Relaxed structures from a DFT study of interstitial H in amorphous Sn-Zn oxide (Sn:Zn = 1:1)

They can include metastable forms and reference structures, such as a clean host or a free molecule. Learned potentials proposed many of the starting structures, and made any amorphous part.

A periodic cell (HO93Sn31Zn31, charge -1), relaxed in r2SCAN:
156
Lattice="12.3916 0 0 0 12.3916 0 0 0 12.3916" pbc="T T T"
O 8.899 4.696 0.116
O 2.349 5.382 0.365
O 12.246 6.997 0.396
Zn 4.335 5.432 0.581
O 3.884 10.993 0.573
Sn 7.852 12.149 0.784
O 5.811 8.95 0.862
O 8.545 10.21 0.871
O 0.84 11.263 0.93
O 7.593 1.793 1.047
Zn 1 9.386 1.02
Sn 12.157 2.592 1.137
O 1.845 2.495 1.202
O 10.156 2.517 1.246
Zn 5.881 2.676 1.174
O 7.37 6.993 1.228
Zn 10.37 9.77 1.243
O 2.702 8.618 1.597
O 4.518 1.448 1.892
O 6.336 4.443 1.942
Sn 8.187 5.277 1.904
O 10.105 6.135 1.919
H 12.083 1.015 2.029
O 6.376 11.59 1.984
Zn 1.657 4.789 2.105
O 11.854 9 2.228
O 4.434 6.485 2.308
Sn 4.454 11.815 2.303
Zn 11.793 6.921 2.538
O 8.945 0.013 2.599
Sn 6.069 7.812 2.637
Zn 0.708 12.172 2.553
Sn 8.875 2.036 2.72
O 12.312 3.891 2.745
Sn 2.876 2.03 2.984
O 2.644 12.338 2.961
O 1.273 6.462 3.085
O 7.627 8.93 3.142
O 3.206 4.026 3.155
O 8.723 3.97 3.319
Sn 2.911 7.634 3.328
Zn 5.204 4.957 3.473
O 4.571 8.734 3.633
Zn 7.059 12.096 3.74
O 7.046 1.674 3.799
O 10.109 10.173 3.937
O 10.411 1.747 4.131
O 1.15 1.756 4.058
O 6.542 6.402 4.083
O 5.034 11.382 4.23
O 12.316 11.48 4.159
Sn 11.978 9.438 4.254
Zn 10.36 12.157 4.3
O 1.639 9.01 4.466
Sn 12.014 3.019 4.574
O 11.654 7.373 4.569
O 3.916 1.73 4.737
Sn 8.396 9.577 4.787
Zn 3.027 4.415 5.123
O 3.069 6.5 5.076
Sn 5.838 2.246 5.24
Zn 8.732 4.127 5.23
Zn 0.889 6.296 5.169
Zn 5.088 9.68 5.199
O 5.039 4.081 5.297
O 7.9 11.419 5.307
Zn 0.935 0.29 5.387
Zn 3.814 12.317 5.443
O 1.047 4.29 5.494
O 10.68 4.177 5.649
O 6.75 8.849 5.821
O 8.649 5.983 5.863
Zn 10.334 6.923 5.856
Sn 6.914 6.877 6.059
O 7.474 3.008 6.237
O 9.543 8.747 6.215
O 2.242 11.52 6.153
O 5.579 0.586 6.426
O 12.365 1.782 6.353
O 12.153 9.586 6.364
Sn 1.787 9.566 6.476
O 10.646 11.862 6.522
O 3.815 9.064 6.592
O 5.302 6.183 6.923
O 1.457 7.459 7.044
Zn 7.054 11.71 7.049
Sn 3.428 6.912 7.084
Zn 1.399 3.151 7.198
O 2.943 4.881 7.373
Zn 4.87 4.354 7.494
Sn 10.472 10.074 7.475
O 9.732 2.339 7.596
O 11.034 6.2 7.618
Sn 11.123 0.943 7.737
Sn 10.663 4.184 7.667
O 2.761 1.9 7.898
Zn 4.645 1.197 8.016
O 8.581 10.71 8.041
O 7.41 7.281 8.096
Sn 7.718 2.586 8.197
O 5.662 2.84 8.316
O 6.051 10.25 8.252
O 8.742 4.586 8.377
O 7.424 0.622 8.541
O 12.364 3.687 8.486
Zn 9.252 6.595 8.535
O 2.144 9.822 8.458
Zn 0.256 6.83 8.585
Sn 4.131 9.912 8.705
O 4.209 7.779 8.844
O 9.715 8.465 8.825
Sn 7.624 9.112 8.883
O 0.229 0.779 9.035
O 3.935 12.046 8.996
O 11.513 10.386 9.214
O 10.176 0.246 9.446
Zn 2.615 4.428 9.401
Sn 2.217 0.878 9.563
O 4.49 4.983 9.562
O 1.475 5.92 9.827
Zn 1.088 9.63 10.029
Sn 8.317 12.031 10.047
Sn 5.439 6.696 10.066
O 7.513 2.818 10.228
O 12.285 7.991 10.163
O 10.193 3.183 10.343
O 1.895 2.866 10.364
O 10.042 5.981 10.409
Zn 12.232 3.228 10.467
Zn 5.703 3.673 10.483
Sn 8.652 4.482 10.507
O 8.528 10.036 10.548
O 6.861 5.409 10.615
O 6.783 8.191 10.565
Sn 10.568 8.985 10.573
O 1.338 11.581 10.604
O 4.419 9.958 10.677
Sn 11.725 12.086 10.724
Zn 4.824 11.886 11.07
O 3.361 0.852 11.326
O 6.722 12.048 11.367
Sn 1.44 6.731 11.609
O 2.004 8.694 11.586
O 11.967 1.458 11.698
O 4.339 7.037 11.721
O 9.275 0.187 11.779
Zn 9.783 2.042 11.81
O 11.218 10.413 11.835
Zn 2.996 2.744 12.031
O 9.65 8.013 12.122
O 4.733 3.608 12.187
O 12.003 4.244 12.245
Sn 10.655 5.834 12.366
Sn 7.68 8.645 12.363
Sn 3.957 8.969 12.381
Zn 2.245 11.993 12.362

A periodic cell (HO93Sn31Zn31, charge -1), relaxed in r2SCAN:
156
Lattice="12.3916 0 0 0 12.3916 0 0 0 12.3916" pbc="T T T"
Sn 3.935 8.96 0.008
Zn 2.216 12.017 0.007
O 8.874 4.672 0.11
O 2.294 5.388 0.392
O 12.204 6.981 0.413
Zn 4.268 5.452 0.648
O 3.849 10.987 0.586
Sn 7.832 12.143 0.805
O 5.786 8.94 0.881
O 8.541 10.198 0.883
O 0.833 11.294 0.998
O 7.577 1.798 1.058
Zn 1.002 9.417 1.053
O 1.807 2.442 1.249
Sn 12.123 2.58 1.175
O 10.124 2.521 1.325
Zn 5.855 2.656 1.295
O 7.361 7.002 1.269
Zn 10.351 9.868 1.394
O 2.697 8.616 1.629
O 4.477 1.425 1.923
Sn 8.179 5.271 1.899
O 10.084 6.128 1.916
O 6.334 4.448 1.956
O 6.354 11.6 1.992
H 12.026 1.004 2.066
Zn 1.624 4.78 2.137
O 11.867 9.002 2.248
Sn 4.429 11.791 2.311
O 4.421 6.477 2.354
Zn 11.773 6.926 2.535
O 8.919 0.01 2.619
Zn 0.697 12.21 2.623
Sn 6.049 7.818 2.666
Sn 8.822 2.028 2.785
O 12.293 3.884 2.777
Sn 2.866 2.02 3.042
O 1.251 6.461 3.103
O 2.648 12.316 3.058
O 3.172 4.014 3.16
O 7.568 8.989 3.155
O 8.712 3.98 3.321
Sn 2.889 7.628 3.361
Zn 5.241 4.958 3.502
O 4.551 8.708 3.687
O 6.953 1.691 3.818
Zn 6.99 12.116 3.783
O 10.097 10.144 3.869
O 1.116 1.718 4.077
O 6.558 6.43 4.111
O 10.376 1.743 4.184
O 5.027 11.34 4.216
O 12.277 11.478 4.207
Sn 11.972 9.434 4.278
Zn 10.309 12.148 4.347
O 1.63 9.014 4.495
Sn 12.001 3.001 4.601
O 11.645 7.371 4.581
O 3.889 1.76 4.824
Sn 8.391 9.592 4.786
Zn 3.044 4.397 5.129
O 3.033 6.486 5.106
Zn 8.766 4.195 5.207
Zn 0.869 6.266 5.175
Zn 5.08 9.671 5.236
O 5.053 4.112 5.267
O 7.962 11.451 5.298
Zn 0.901 0.275 5.444
Sn 5.83 2.261 5.386
Zn 3.777 12.291 5.381
O 1.06 4.264 5.518
O 10.705 4.211 5.656
O 8.653 6.02 5.896
Zn 10.337 6.958 5.887
O 6.76 8.874 5.858
O 7.614 2.967 6.146
Sn 6.906 6.894 6.089
O 9.549 8.782 6.215
O 2.229 11.514 6.183
O 5.565 0.443 6.381
O 12.356 1.785 6.392
O 12.136 9.583 6.393
Sn 1.769 9.564 6.507
O 3.801 9.061 6.628
O 10.645 11.862 6.562
O 5.283 6.205 6.94
Sn 3.4 6.915 7.104
O 1.436 7.467 7.071
Zn 7.067 11.698 7.051
Zn 1.381 3.158 7.237
O 2.92 4.899 7.436
Zn 4.838 4.389 7.537
Sn 10.462 10.078 7.516
O 9.745 2.356 7.632
O 11.034 6.216 7.636
Sn 10.653 4.204 7.67
Sn 11.111 0.948 7.777
O 5.647 2.72 7.787
Zn 4.571 1.095 7.934
O 2.731 1.898 7.944
Sn 7.7 2.598 8.121
O 7.397 7.275 8.137
O 8.56 10.709 8.06
O 6.032 10.243 8.287
O 8.72 4.591 8.372
O 7.434 0.643 8.539
O 12.327 3.691 8.536
O 2.125 9.812 8.492
Zn 9.256 6.604 8.567
Zn 0.254 6.836 8.615
Sn 4.113 9.902 8.731
O 4.183 7.758 8.877
O 9.708 8.476 8.851
Sn 7.607 9.115 8.915
O 3.903 12.033 9.033
O 0.204 0.797 9.088
O 11.508 10.382 9.261
Zn 2.611 4.422 9.448
O 10.16 0.221 9.467
Sn 2.193 0.889 9.611
O 4.552 4.907 9.574
O 1.504 5.946 9.846
O 7.317 2.909 10.104
Sn 5.427 6.699 10.09
Zn 1.063 9.64 10.061
Sn 8.296 12.039 10.058
O 12.262 7.981 10.204
O 1.868 2.873 10.407
O 10.067 3.095 10.386
O 10.051 5.907 10.383
Zn 12.156 3.192 10.495
Sn 8.604 4.465 10.495
O 6.742 8.218 10.59
Sn 10.548 8.997 10.621
O 8.518 10.045 10.569
O 1.308 11.59 10.649
Zn 5.691 3.769 10.728
O 4.392 9.952 10.701
O 6.86 5.476 10.756
Sn 11.691 12.088 10.774
Zn 4.802 11.884 11.084
O 3.347 0.857 11.359
O 6.702 12.057 11.377
Sn 1.4 6.745 11.63
O 1.972 8.708 11.626
O 11.932 1.461 11.736
O 4.302 7.021 11.734
O 9.252 0.182 11.801
Zn 9.704 2.051 11.92
O 11.198 10.415 11.898
Zn 2.943 2.737 12.084
O 9.589 7.94 12.072
O 4.66 3.619 12.32
O 11.95 4.216 12.253
Sn 10.619 5.825 12.357
Sn 7.665 8.63 12.388

A periodic cell (HO93Sn31Zn31, charge -1), relaxed in HSE06:
156
Lattice="12.3916 0 0 0 12.3916 0 0 0 12.3916" pbc="T T T"
Sn 10.665 5.741 0.004
Sn 7.651 8.647 0.011
Sn 3.944 8.963 0.022
O 8.875 4.658 0.138
O 2.327 5.411 0.396
O 12.207 6.957 0.396
Zn 4.31 5.442 0.604
O 3.864 10.977 0.616
Sn 7.826 12.167 0.813
O 5.789 8.924 0.896
O 8.497 10.23 0.875
O 0.826 11.237 0.952
O 7.576 1.801 1.096
Zn 0.996 9.372 1.084
O 1.827 2.482 1.238
Sn 12.15 2.558 1.183
Zn 5.86 2.685 1.21
Zn 10.34 9.731 1.19
O 10.156 2.508 1.296
O 7.378 7.003 1.279
O 2.699 8.6 1.626
O 4.487 1.457 1.917
Sn 8.17 5.266 1.905
O 10.089 6.103 1.912
O 6.325 4.457 1.969
O 6.348 11.618 1.998
H 12.07 1.001 2.066
Zn 1.638 4.784 2.135
O 4.425 6.481 2.345
O 11.817 8.992 2.252
Sn 4.436 11.834 2.318
O 8.92 0.027 2.623
Zn 11.761 6.93 2.553
Zn 0.717 12.143 2.575
Sn 6.057 7.807 2.676
Sn 8.858 2.042 2.751
O 12.301 3.861 2.778
Sn 2.853 2.031 3.019
O 2.636 12.349 2.982
O 1.256 6.467 3.1
O 3.176 4.016 3.188
O 7.588 8.946 3.186
O 8.693 3.975 3.332
Sn 2.898 7.62 3.354
Zn 5.206 4.967 3.514
O 4.552 8.703 3.666
O 7.034 1.684 3.841
Zn 7.034 12.107 3.757
O 10.091 10.161 3.991
O 1.139 1.751 4.104
O 10.397 1.751 4.147
O 6.526 6.42 4.126
O 4.998 11.368 4.231
O 12.29 11.459 4.165
Sn 11.952 9.425 4.279
Zn 10.34 12.15 4.283
O 1.607 8.99 4.492
Sn 11.999 3.005 4.604
O 11.63 7.366 4.588
O 3.915 1.727 4.748
Sn 8.376 9.579 4.821
O 3.035 6.5 5.104
Zn 8.71 4.137 5.248
Zn 3.008 4.415 5.151
Zn 0.877 6.294 5.179
Zn 5.067 9.667 5.215
Sn 5.824 2.241 5.275
O 5.026 4.064 5.321
O 7.866 11.41 5.314
Zn 0.882 0.267 5.415
Zn 3.78 12.313 5.431
O 1.023 4.277 5.525
O 10.661 4.156 5.68
O 6.737 8.85 5.846
O 8.618 5.987 5.906
Zn 10.315 6.92 5.886
Sn 6.897 6.892 6.093
O 9.529 8.739 6.231
O 2.215 11.499 6.154
O 7.459 3.003 6.268
O 5.561 0.588 6.446
O 12.324 1.77 6.383
O 12.136 9.582 6.378
Sn 1.767 9.556 6.496
O 3.787 9.056 6.614
O 10.646 11.863 6.561
O 5.28 6.196 6.919
Sn 3.415 6.92 7.104
O 1.454 7.467 7.082
Zn 7.045 11.715 7.07
Zn 1.353 3.127 7.226
O 2.933 4.904 7.409
Zn 4.858 4.371 7.519
Sn 10.446 10.074 7.481
O 9.713 2.344 7.653
Sn 10.643 4.183 7.687
O 11.011 6.191 7.65
Sn 11.088 0.941 7.771
O 2.724 1.881 7.926
Zn 4.61 1.194 8.027
O 8.556 10.678 8
O 7.374 7.304 8.127
Sn 7.692 2.587 8.217
O 5.643 2.836 8.32
O 6.019 10.247 8.29
O 8.744 4.591 8.411
O 12.328 3.686 8.511
O 2.137 9.815 8.476
O 7.434 0.624 8.57
Zn 9.22 6.598 8.556
Zn 0.237 6.839 8.617
Sn 4.111 9.906 8.737
O 4.215 7.782 8.859
O 9.677 8.463 8.857
Sn 7.606 9.133 8.903
O 3.905 12.041 9.022
O 0.198 0.799 9.064
O 11.474 10.387 9.207
Zn 2.606 4.457 9.436
O 10.151 0.241 9.479
Sn 2.192 0.877 9.589
O 4.492 5.011 9.586
O 1.437 5.923 9.879
Zn 1.074 9.63 10.049
Sn 5.438 6.719 10.093
Sn 8.29 12.062 10.098
O 7.49 2.847 10.227
O 12.258 8.019 10.184
O 1.895 2.861 10.38
O 10.174 3.201 10.397
Zn 12.222 3.196 10.49
Zn 5.69 3.704 10.515
Sn 8.635 4.49 10.526
O 10.014 5.988 10.485
O 8.499 10.089 10.525
O 6.86 5.436 10.632
O 6.78 8.213 10.599
Sn 10.541 9.002 10.574
O 1.302 11.586 10.606
O 4.377 9.954 10.709
Sn 11.704 12.092 10.728
Zn 4.804 11.883 11.078
O 3.325 0.834 11.341
O 6.694 12.088 11.399
Sn 1.415 6.739 11.644
O 1.992 8.678 11.621
O 11.948 1.434 11.734
O 4.346 7.05 11.742
O 9.231 0.215 11.813
O 11.182 10.44 11.817
Zn 9.779 2.054 11.859
Zn 2.984 2.716 12.062
O 9.62 8.093 12.141
O 4.712 3.611 12.211
O 12.004 4.193 12.289
Zn 2.224 11.955 12.368
